Formula & Symmetry & System & Theory & Remark & Result \\
\hline
the product complex of the gas-phase ligand exchange Mo(CH2CHCH2)4 + BH3 → MoH(CH2CHCH2)3 + BH2CH2CHCH2 & - & singlet & ωB97M-V//ωB97X-D3(BJ) & not checked against measurements & enthalpy at 298 K relative to the separated reactants -120.8 kJ/mol \\
pristine β-Si3N4(10-10) & - & N atom (bonded to H and 2 C, and to Si of the surface) of intact adsorbed HNMe2, at a coverage of 0.76/nm² & r2SCAN ΔSCF on r2SCAN+rVV10 geometries & not checked against measurements; a bond of the surface opens & core-level N 1s binding-energy shift (relative to N bonded to H and 2 C in gaseous HNMe2) 3.18 eV; initial-state part of the N 1s shift (relative to N bonded to H and 2 C in gaseous HNMe2) 4.72 eV; final-state (screening) part of the N 1s shift (relative to N bonded to H and 2 C in gaseous HNMe2) -1.54 eV \\
SiHCl3* scission to SiCl3* + H* over Ni-terminated δ-phase Ni2Si (100) (lattice axes b < a < c) carrying 5.7 preadsorbed CO per nm² & - & slab cell with a surface area of 1.05 nm² & RPBE//rev-vdW-DF2 & the layer rearranges into a higher form than its reference, and a lower one may exist & energy of the transition state relative to the gas-phase reactant 0.91 eV; energy of the transition state less that on the clean surface, both relative to the gas 1.47 eV \\
monoclinic ZrO2 & - & Nb_Zr–H_i pair, charge -1, spin 1/2, about C1 symmetry, nucleus: O with 2 Zr at 2.02 to 2.10 Å, 1 Nb at 2.10 Å and 1 H at 2.13 Å, 2.1 Å from the atom with the most spin & r2SCAN on HSE06 geometries & in a test radical the isotropic part was over 25% off the all-electron value & isotropic ¹⁷O hyperfine coupling a -0.90 MHz; axial ¹⁷O hyperfine coupling b (A∥ = a + 2b) -3.28 MHz \\
C-doped Σ3 (112)[1-10] symmetric tilt grain boundary in bcc W & - & minimum-energy interstitial configuration, one solute per 0.74 nm² & r2SCAN & this method missed its lab check & segregation energy from an interstitial site in bulk W (negative if bound) -1.70 eV \\
H3PO4-induced splitting of TaO(OH)2-OTaO(OH)2 (Ta2O5 model cluster) at its Ta–O bond under aqueous conditions & - & etchant at 1 mol/L, no additional explicit waters, path with prior binding of the new group to the metal & B3LYP-D4/C-PCM & this method missed its lab check; the metal has fewer neighbors than in many solids, so may react far more easily than its film; the metal may hold too few waters; ωB97M-V's barriers on metals are below measured ones; forms with a further bridge, which can be much lower, were left out & Gibbs energy rise at 25 °C (between the two points that set ωB97M-V's barrier) 64.9 kJ/mol \\
hydroxylated monoclinic HfO2(-111), with 2.3 terminal OH and 2.3 bridging OH per nm² & - & reaction O-H* + SiH2(NHtBu)2 → O-SiH2(NHtBu)* + tBuNH2 (first ligand exchange), 1.31 nm² cell & r2SCAN+rVV10 & - & length of the new Si-O bond in the product 1.64 Å \\
the aqueous oxidation of the Si-H bond of Si(SiH3)(OH)2-H (a cluster model of silicon) by H2SO5 & - & 3 further explicit waters, etchant at 1 mol/L, its parts already together, multistep oxidation & ωB97M-V/C-PCM//B3LYP-D4 & this method missed its lab check; the change with temperature is unreliable & log10 of the Eyring rate per bond in s⁻¹ (80 °C, 1 mol/L of preassociated etchant) -3.1; log10 of the Eyring rate per bond in s⁻¹ (130 °C, 1 mol/L of preassociated etchant) -2.2 \\
hydroxylated (111)-oriented slab of bixbyite In2O3 with 3.4 bridged OH groups per nm² & - & reacted HfCl4 (split into Cl3Hf (on In and O) and Cl (on In)), at a coverage of 0.56/nm² & r2SCAN on r2SCAN+rVV10 geometries & other products may be lower & shift of the vacuum level by the adsorbate (relative to the adsorbate-free surface) 1.33 eV \\
the reaction SiH2I2* → SiHI2* + H* on Si-terminated tetragonal MoSi2(112) precovered with 6.5 Br per nm² & - & 1.24 nm² cell & harmonic transition-state theory on optB88-vdW//rev-vdW-DF2 & the same calculation in rev-vdW-DF2 missed its lab check on clean surfaces' barriers; the layer has a lower arrangement that the search missed; the surface itself rearranges; the layer rearranges into a higher form than its reference, and a lower one may exist & log10 of the reaction probability per collision from the gas (300 °C, if the layer doesn't block it) -12.7 \\
anatase TiO2/GeO2 (100) superlattice & - & period of 2 + 1 cation planes, relaxed to zero stress & PBEsol & not checked against measurements & energy relative to 0.667 anatase TiO2 + 0.333 rutile GeO2 93.6 meV per formula unit \\
reactant complex of the gas-phase oxidative addition CuCp + CH3OH → CuH(CH3O)Cp & - & multiplicity: singlet & r2SCAN-D4//ωB97X-D3(BJ) & not checked against measurements & enthalpy at 298 K relative to the separated reactants -105.6 kJ/mol \\
transfer of one hydrogen atom from Co(CH2CHCH2)(CO)3* to the surface, leaving Co(CH2CHCH)(CO)3*, on Co/Si-terminated CoSi(100) at an initial coverage of 20.5 Co* per nm² & - & slab cell with a surface area of 1.56 nm² & optB88-vdW//rev-vdW-DF2 & the same calculation in rev-vdW-DF2 missed its lab check on clean surfaces' barriers; the clean surface was searched harder than the layer; DFT didn't follow the whole path; the clean surface's value is doubtful; it binds differently on the clean surface & energy of the transition state less that on the clean surface, both relative to the gas -1.53 eV \\
HfZrO4 & Pc & Y on Hf's site, polar orthorhombic phase, Hf and Zr in alternate (001) planes, charge +1, spin 1, about C1 symmetry, nucleus: Y with 7 O at 2.15 to 2.40 Å, part of the defect, 4.63 Å from the atom with the most spin & r2SCAN on HSE06 geometries & a lower, rearranged state exists; the defect's images may have set the spin's place & net spin on the atom (in its Voronoi cell) 0.002 electrons \\
gaseous VEtCl3 & - & name: trichloro(ethyl)vanadium & CCSD(T)//ωB97X-D3(BJ) & not checked against measurements; a large triples correction & vertical ionization energy 8.48 eV; adiabatic ionization energy 8.30 eV \\
amorphous In-Ga-Zn-O (In:Ga:Zn = 2:3:1) & - & O atom (bonded to 1 In and 2 Ga at 1.87 to 2.26 Å), defect-free, melt-quenched sample 3 & r2SCAN with semicore states & such values missed their lab check; a learned potential made the glass; the sign means little, as η is near 1 & quadrupole coupling C_Q of ¹⁷O -3.14 MHz \\
C_i near the SiO2/4H-SiC(1-100) interface & - & in a-SiO2, 1.2 Å from interface 2, nearest neighbours 1 C + 3 Si (q = +2) and 4 Si (q = -2) & TASK & one site in one model; includes a wider rearrangement of the stack; the defect moves or rebonds away from this site; not converged with the cell's size; the same calculation in HSE06 missed its lab check & transition level above valence band of 4H-SiC (+1/0) 0.91 eV; transition level above valence band of 4H-SiC (0/-1) 1.33 eV \\
threefold-coordinated (sp²) amorphous BN & - & reaction B-N + H2S → B-SH + H-N of one molecule with one B-N bond, arithmetic mean across 3 typical bonds & PBE0-D3(BJ) on r2SCAN+rVV10 geometries & the same calculation in r2SCAN+rVV10 missed its lab check on reaction energies; the glass is a bond-switching model; at some sites the attacked bond doesn't fully break & reaction energy (from the free gas and the empty glass, negative if favourable) 0.53 eV \\
a shorted capacitor of polar (Pca21) Hf0.5Zr0.5O2 (001) between O-ended RuO2(100) electrodes & - & 8 cation planes thick, ordered alloy, rutile RuO2 strained to fit the film, abrupt single-domain model, polarization counted from cubic fluorite, with 1/2 O added and 1/2 H added for each outermost cation at its top interface, polarized toward the top interface & PBEsol on r2SCAN+rVV10 geometries & not checked against measurements; an energy is sensitive to spin; the reference film became distorted at an interface; includes any change in the interface's reconstruction & energy change from the stoichiometric interface (relative to O2 and H2 at 0 K, uncorrected) -2.18 eV per OH added \\
orthorhombic NiSi (nickel silicide) & Pnma, no. 62 & vanadium substituting for Ni & r2SCAN & - & Bader charge of V 0.86 e; magnetic moment of V 0.69 μB; relaxation volume 5.3 Å³; shortest V-Si distance 2.33 Å; shortest V-Ni distance 2.62 Å \\
Zn-doped polar orthorhombic Hf0.5Zr0.5O2 (Pca2₁) with Zn on 3.12% of cation sites and charge-compensating vacancies on 1.56% of O sites & - & biaxially strained (0%) (111) film, single Zr16Hf15ZnO63 SQS, coherent polarization reversal, O-crossing path through Pbcm (cation planes traversed) & PBEsol & the same calculation in r2SCAN+rVV10 missed its lab check; real films switch at far lower fields & intrinsic coercive field from the path's steepest slope (forward) 16.4 MV/cm; intrinsic coercive field from the path's steepest slope (backward) 15.8 MV/cm \\
tetragonal MgZnSe2 (magnesium zinc selenide) & P-4m2, no. 115 & Si_Se defect, ordered alloy & HSE06 & a charge may not be stable; the host's gap may be too narrow & transition level above valence band (-1/-2) 2.94 eV; transition level below conduction band (-1/-2) 0.00 eV \\
the gas-phase protolysis Co(acac)2 + (CH3)2NNH2 → Co(CH3N(CH3)NH)(acac) + Hacac & - & Hacac: acetylacetone (enol), acac: acetylacetonate & ωB97X-D3(BJ) & - & H-O distance (new bond in the second product) 1.01 Å; H-O Mayer bond order (new bond in the second product) 0.86 \\
clean In0.5Ga0.5As(110) surface & - & surface In atom (bonded to 3 As, and to 2 F of the adsorbate; 2.4 Å below the adsorbate-free surface's top heavy atom) beside reacted ClF3 (split into Cl (on As and In), F (on Ga), F (on In) and F (on Ga and In)), at a coverage of 0.69/nm² & r2SCAN on r2SCAN+rVV10 geometries & the alloy is an ordered stand-in; other products may be lower & Bader charge of In (ground state) 1.26 e; Bader charge of In (with the core hole, counting its charge) 1.44 e \\